a 2-atom Bi cluster on bare MgO(100), lowest form found, unreacted with the surface by rev-vdW-DF2 (remark: the same calculation in r2SCAN+rVV10 missed its lab check) => binding energy per atom against isolated adatoms (positive if bound) 1.22 eV, energy to detach one atom as an isolated adatom 2.44 eV, binding energy per atom against free atoms (positive if bound) 1.74 eV
5-atom Nb nanocluster on adsorbate-free beta-Mo2N(001), lowest form found, unreacted with the surface by r2SCAN+rVV10 (remark: this method missed its lab check; the slab's magnetism may be an artefact) => binding energy per atom against isolated adatoms (positive if bound) 0.84 eV, energy to detach one atom as an isolated adatom 0.88 eV, energy per atom relative to the bulk metal 0.83 eV, binding energy per atom against free atoms (positive if bound) 5.93 eV
Ni_4 cluster on α-cristobalite SiO2(101) (2.4 OSiMe3/nm², 2.4 OH/nm²), lowest form found, unreacted with the surface by HSE06+D3(BJ)//r2SCAN+rVV10 (remark: the same calculation in r2SCAN+rVV10 missed its lab check; may include a change of the surface itself; an atom lies within the surface; rests on an intact structure that is metastable against reacting with the surface) => binding energy per atom against isolated adatoms (positive if bound) 0.92 eV, binding energy per atom against free atoms (positive if bound) 1.80 eV, energy to split into adsorbed clusters of 2 and 2 atoms 1.25 eV
clean InP(110) surface with an adsorbed Cu_3 cluster, lowest form found, unreacted with the surface by rev-vdW-DF2 (remark: the same calculation in r2SCAN+rVV10 missed its lab check; an atom lies within the surface; may include a change of the surface itself; includes the cost of raising sunken adatoms to the surface; the intact adatom is only metastable; rests on an intact structure that is metastable against reacting with the surface; a cluster reacted with the surface in this method; the flat form isn't level) => binding energy per atom against isolated adatoms (positive if bound) 0.47 eV